Computed values

We ran LAK on r²SCAN geometries on an O atom (bonded to 3 Ga and 1 Zn; 3.63 Å from the defect) at interstitial H (charge +1; as a hydroxyl; nearest metals Zn at 2.3 Å, In at 2.6 Å, Ga at 2.8 Å, Zn at 2.9 Å and Ga at 2.9 Å) in amorphous In-Ga-Zn oxide (In:Ga:Zn = 1:3:2) (remark: such values missed their lab check; a learned potential made the glass; includes a lasting rearrangement of the glass) and found that its ¹⁷O quadrupolar coupling constant C_Q is -3.62 MHz. We ran GGA-PBEsol on N randomly substituted for Ni in Ni-Al compound Ni$_{2}$Al$_{3}$ (P$\bar{3}$m1, no. 164) (6.0 per 100 lattice sites, or 15% of the Ni sites) (remark: many defects may have changed form on relaxing) and found that its mass density is 4.58 g/cm3 and its volumetric strain with respect to the ideal crystal with an equal number of sites (error bar of at least 0.5 percentage points) is -0.4 %. When gaseous SiH3(NiPr2) (name: (diisopropylamino)silane (DIPAS)) is calculated with binary-encounter-Bethe (BEB) theory on G0W0 levels//ωB97X-D3(BJ) (remark: not checked against measurements), the Maxwellian-averaged ionization rate coefficient at an electron temperature of 2 eV is 5.5e-16 m³/s, the Maxwellian-averaged ionization rate coefficient at an electron temperature of 3 eV is 4.5e-15 m³/s, the Maxwellian-averaged ionization rate coefficient at an electron temperature of 5 eV is 3.1e-14 m³/s and the Maxwellian-averaged ionization rate coefficient at an electron temperature of 10 eV is 1.7e-13 m³/s. We ran r²SCAN+rVV10 on acetone adsorbed on Si(111), with one H on each top Si atom (coverage 0.87 per nm², intact) (remark: not checked against measurements; at best metastable, as a reacted form is lower in r2SCAN+rVV10) and found that its adsorbate binding energy E$_{b}$ (more negative = stronger binding) is -0.23 eV. We ran HSE06 hybrid DFT on N on O's site in bixbyite In2O3 (Ia-3) (net spin 0 μB at charge +5 and 1 μB at charge +4) (remark: it has rearranged away from the named sites; an unsure charge correction; the same atoms are lower as another defect; such values missed their lab check) and found that its PL band width W(0 K) for electron capture by the +5 state is 0.49 eV. When an O atom (neighbours Zn at 2.05 Å (which has 5 O), In at 2.09 Å (6 O), Zn at 2.10 Å (5 O), In at 2.13 Å (6 O)) in amorphous indium-zinc oxide (2:1 In:Zn) (defect-free, quenched sample 1, 1 eV broadening, energy scale calibrated to ZnO's measured peak) is calculated with LAK with a full core hole on r²SCAN geometries (remark: not checked against measurements; a learned potential made the glass), the oxygen K-edge photoabsorption cross section at peak 1 of 3 is 0.99 Mb, the O K-edge XAS intensity at the top of peak 2 of 3 (as a cross section) is 0.80 Mb and the σ$_{peak}$ (O K-edge XAS, peak 3 of 3) is 0.66 Mb. We ran r2SCAN meta-GGA on F-43m InP containing 3.1×10²⁰ cm⁻³ of Ca_In defects (1.56% of In sites) (periodic array of neutral dopants, at the undoped r2SCAN+rVV10 lattice) (remark: the same calculation in HSE06 missed its lab check) and found that its relative change in the optical effective mass due to spin-orbit coupling for the undoped host at the same hole density in the rigid-band approximation is 14 %. When Al diffusion along the Σ5 (001) twist grain boundary in fcc Rh is calculated with RPBE (remark: the same calculation in r2SCAN missed its lab check), the E$_{m}$ of the substitutional Al–Rh vacancy pair along [310] is 0.58 eV, the E$_{m}$ of the substitutional Al–Rh vacancy pair along [$\bar{1}$30] is 0.60 eV, the diffusion barrier of the Al interstitial or interstitialcy along [310] is 0.61 eV and the diffusion barrier of the Al interstitial or interstitialcy along [$\bar{1}$30] is 0.62 eV. We ran HSE06 hybrid DFT on interstitial H near the interface of Hf$_{0.5}$Zr$_{0.5}$O$_{2}$/SiO$_{2}$ on Si(001) (0.6 Å into the amorphous SiO2 from interface 2, the first interface of SiO2 with Hf0.5Zr0.5O2, bonded to 1 O at charge +1, bonded to 1 Hf at charge -1) (remark: one site in one model) and found that its total spin moment in charge state +1 is 0.00 Bohr magnetons, its nearest-neighbour distance of the H atom (H–O), q = +1 is 0.971 Å and its atomic charge of H in the intrinsic atomic orbital basis, charge state +1 is 0.41 e. We ran DFT-LDA on polar Pca2₁ ZrO$_{2}$ containing Sc on 12.5% of cation sites together with compensating O-site vacancies on 3.12% of O sites ((001) film at +2% biaxial strain, one quasi-random Zr28Sc4O62 cell) (remark: not checked against measurements) and found that its ε$_{r}$^S (static, mean) is 30.6, its film k value (static, out-of-plane, fixed strain) is 39.6, its mean high-frequency relative permittivity is 5.37, its clamped static relative permittivity along a (long axis) is 22.4, its static relative permittivity ε$_{r}$ along the b axis at constant strain is 29.8 and its static dielectric constant parallel to the polarization axis c at constant strain is 39.6. We ran HSE06 hybrid DFT on Y$_\text{Ge}$ in hexagonal germanium oxide (charge +2, spin 3/2, about C1 symmetry, nucleus: Ge with 4 O at 1.74 to 1.79 Å, 1.79 Å from the atom with the most spin) (remark: a lower, rearranged state exists; a state with opposed spins is lower; the ground state is unsure; the isotropic part lacks core polarization) and found that its ⁷³Ge isotropic HF parameter a is 8.56 MHz and its ⁷³Ge anisotropic hf coupling A$_{aniso}$ (A∥ = A$_{iso}$ + 2A_aniso) is 0.15 MHz. We ran r²SCAN+rVV10 on the band of the bend of CH bonded to two C and Ru (the 4th highest in wavenumber of 4 such; 2 modes per cell) at the reacting site after the step Cu(acac)2 → Cu(acac)* + acac* on Ru(0001) with no preadsorbed species (1.0 nm² cell) (remark: the product may have lower forms) and found that its band composition (share of the assigned motion) is 50 %. We ran ωB97M-V without VV10//ωB97X-D3(BJ) on gaseous Ni(OH)(dmap) (name: (1-dimethylamino-2-propoxo)(hydroxo)nickel) and found that its dipole moment μ is 2.81 D. When a nearest-neighbor V$_\text{Si}$–As$_\text{Si}$ pair in 4H-carborundum (on the quasi-cubic site of Si and the quasi-cubic site of Si, net spin 2 μB at charge -1 and 1 μB at charge -2) is calculated with HSE06 hybrid DFT (remark: the spin is unsure), the mass-weighted displacement ΔQ between charge states -1 and -2 is 0.73 amu^½ Å and the max. atomic displacement, -1/-2 is 0.07 Å. When an O atom (bonded to 3 In; 2.58 Å from the defect) at interstitial H (charge -1; as H on metal; nearest metals In at 1.9 Å, In at 2.0 Å, In at 2.7 Å, In at 2.9 Å and In at 3.5 Å) in amorphous InGaZnO_x (In/Ga/Zn molar ratio 4/1/1) is calculated with r2SCAN meta-GGA (remark: such values missed their lab check; a learned potential made the glass; usually not the lowest form at this charge), the ¹⁷O quadrupolar coupling constant C_Q is 5.44 MHz and the EFG tensor asymmetry is 0.19. We ran PBEsol ΔSCF on r²SCAN+rVV10 geometries on an F atom (in F3W; bonded to W) of the adsorbed product of the step WF4* → WF3* + F* (earlier: WF6 dissociates at its bond to F, then the fragment gives F to the face) on bare (110)-oriented tungsten surface (coverage 0.88 per nm²) (remark: its lab check passed, but had no case like this; the product may have lower forms) and found that its binding energy of the F 1s photoemission line (zero at the Fermi level, calibrated using one measured line) is 683.53 eV. When an O atom (bonded to 1 In and 2 Ga; to 3 Ga without the defect; 1.51 Å from the defect) at an O vacancy (charge +2; the missing O was bonded to 1 In and 2 Ga; nearest metals Ga at 1.8 Å, In at 1.9 Å, Ga at 2.9 Å, Ga at 3.2 Å and In at 3.7 Å) in amorphous indium-gallium oxide (1:1 In:Ga) is calculated with r2SCAN meta-GGA (remark: not checked against measurements; a learned potential made the glass; without the cell's charged background, about 0.2 eV higher per unit of positive charge; with the core hole its sign may differ), the initial-state O 1s binding energy relative to the average for oxygen in the defect-free film is -0.17 eV and the initial-state O 1s core-level binding energy shift relative to the same atom in the defect-free structure is -0.13 eV. When the transition state of the gas-phase protolysis Co(EtCp)2 + HCOOH → Co(EtCp)(HCOO) + EtCpH (doublet path; EtCpH: 1-ethylcyclopentadiene) is calculated with ωB97X-D3(BJ), the length of the breaking Co–C bond is 2.20 Å, the MBO of the breaking Co–C bond is 0.96, the length of the breaking H–O bond is 1.21 Å, the MBO of the breaking H–O bond is 0.46, the Co-O distance (forming bond) is 1.96 Å and the Mayer bond order of the developing cobalt–oxygen bond is 0.47. When a Zn atom (bonded to 5 O at 1.95 to 2.23 Å) in amorphous indium-zinc oxide (1:5 In:Zn) (defect-free, quenched sample 4) is calculated with HSE06 on r²SCAN geometries (remark: such values missed their lab check; a learned potential made the glass), the ⁶⁷Zn quadrupolar coupling constant C_Q is 6.4 MHz. We ran HSE06 hybrid DFT on B$_\text{N}$ in boron nitride (F$\bar{4}$3m, no. 216) (charge +3, spin 1/2, about C1 symmetry, nucleus: B with 3 N at 1.48 to 1.60 Å and 1 B at 1.67 Å, 1.67 Å from the atom with the most spin) (remark: this charge is never the stable one) and found that its spin density integrated over the atom's Voronoi cell is 0.128 electrons, its atomic s spin population ρ$_{s}$ (PAW sphere) is 0.011 electrons and its net p-electron spin within the atom's projector augmented-wave sphere is 0.082 electrons. When one impact of a neutral 25 eV Xe atom on Mo(110)(2×1)-O at half-monolayer coverage, threefold-hollow sites (incident along the normal, aimed at a point 0.1 Å from the highest Mo atom, on a line that passes 1.77 Å from O 1.1 Å above the top and 1.78 Å from O 1.1 Å above the top, slab at 0 K, depths below the host's highest atom, negative above it) is calculated with r²SCAN molecular dynamics (remark: one trajectory, not a mean), the nearest-neighbor distance d$_{NN}$ of the projectile at 73.3 fs is 2.68 Å, the nearest-neighbor distance d$_{NN}$ of the projectile at 115.2 fs is 2.59 Å, the nearest-neighbor distance d$_{NN}$ of the projectile at 199.2 fs is 2.94 Å, the nearest-neighbor distance d$_{NN}$ of the projectile at 282.2 fs is 3.45 Å, the nearest-neighbor distance d$_{NN}$ of the projectile at 360.2 fs is 3.84 Å and the nearest-neighbor distance d$_{NN}$ of the projectile at 444.2 fs is 4.59 Å. We ran PBEsol ΔSCF on r²SCAN+rVV10 geometries on a surface Ta atom (bonded to 3 N, and to 2 C and Mo of the adsorbate; level with the adsorbate-free surface's top heavy atom) beside reacted Mo(CO)6 (split into C5MoO5 (on Ta) and CO (on Ta)) on bare θ-TaN(0001), ending in Ta (coverage 1.12 per nm²) (remark: its lab check passed, but had no case like this; the surface is metastable, as it has a lower form; its calibration, in a metal, may not carry over; other products may be lower) and found that its binding energy of the Ta 4f7/2 photoemission line (zero at the Fermi level, calibrated using one measured line) is 23.00 eV. We ran transition-state theory on HSE06-D3(BJ)//r²SCAN+rVV10 with a ωB97M-V cluster correction on the etch step (*Ge)(*GeH)2Ge(CH3) + HF(g) → (*Ge)(*GeH)GeF(CH3) + *GeH2 (HF breaking the Ge-Ge chain bond) on slab of Ge(110) whose top-layer atoms are each capped with one H (1.36 nm² cell) (remark: r2SCAN+rVV10 missed its lab check on barriers) and found that its common logarithm of the rate in s⁻¹ per empty site for crossing the barrier from the gas at 1 Torr and 25 °C is -32.8, its common logarithm of the rate in s⁻¹ per empty site for crossing the barrier from the gas at 1 Torr and 250 °C is -17.4, its common logarithm of the rate in s⁻¹ per empty site for crossing the barrier from the gas at 1 Torr and 600 °C is -9.1 and its log₁₀ of the surface reaction rate constant k (s⁻¹) from the adsorbed state at 25 °C is -25.9. When a Ga atom (bonded to 1 H at 1.64 Å and 3 N at 1.94 to 1.97 Å; bonded to the added H; 0.9 Å into the GaN from the interface at the Ga face (0001) of GaN) at an O vacancy with added 2 H (charge 0; 0.7 Å into the amorphous Al2O3 from the interface at the Ga face (0001) of GaN) in a stack of Al$_{2}$O$_{3}$ on (0001) GaN is calculated with r²SCAN ΔSCF on HSE06 geometries (remark: atoms' shifts narrowly missed their lab check; one small model of the interface; the glass has partly ordered), the shift in the gallium 2p core-electron binding energy from its mean inside the pristine GaN is 0.09 eV.